First-principles data

[PET-OMat-S (machine-learned potential)] intermetallic MgTiPt6 (P4/mmm): Voigt–Reuss–Hill shear modulus = 92.59 GPa, Hill Young's modulus E_H = 241.6 GPa, second-order elastic constant C11 = 293.3 GPa, second-order elastic constant C12 = 162.4 GPa, second-order elastic constant C13 = 162.9 GPa, second-order elastic constant C33 = 294.2 GPa
[vdW-DF-C09] intermetallic MnPt2Ni5 (Cmmm): magnetic moment = 0.84 μB/atom
[MACE-MPA-0 (machine-learned potential)] PtSiGe (P4/nmm): average volume per atom = 17.5 Å^3/atom
[EAM (force field)] intermetallic Co3Pd8 (C2/m): average volume per atom = 13.9 Å^3/atom
[TASK] LaNiSnSi (lanthanum nickel tin silicide) (Cmcm), [100], [010] shear strain component = +5.4%: DOS within ~0.2 eV of E_F = 0.363 states/eV per atom
[DFT-HSE06] BaSrFe2O6 (P4/mmm), +2.25% shear strain between [001] and [100]: maximum site-projected spin moment = 3.736 μ_B
[DFT (LDA)] UAg2Si2 (uranium silver silicide) (I4/mmm): DOS within ~0.4 eV of E_F = 1.518 states/eV per atom, maximum site-projected spin moment = 2.091 μ_B
[r2SCAN+SOC] B2 RhGa (Pm-3m): DOS within ~0.2 eV of E_F = 0.395 states/eV per atom